DFT results

crystal  space group  system  method  remark  indium-115 isotropic HFC constant [MHz]  ¹¹⁵In dipolar hyperfine coupling T (A∥ = A_iso + 2T) [MHz]
c-In2O3  -  Cu replacing In, charge 0, spin 1, on the In site with 6 O at a mean 2.18 Å, about S6 symmetry, nucleus: In with 6 O at 2.13 to 2.24 Å, 3.81 Å from the atom with the most spin, mean of 6 alike  r2SCAN on HSE06 geometries  the isotropic part lacks core polarization  -13.4  1.30
InGaZnO4  P2/m  antisite Zn on the Ga sublattice next to antisite Zn on the Ga sublattice, Ga and Zn ordered in rows, charge +1, spin 3/2, about Cs symmetry, nucleus: In with 6 O at 2.16 to 2.23 Å, 3.14 Å from the atom with the most spin  r2SCAN on HSE06 geometries  the isotropic part lacks core polarization  -19.4  -0.26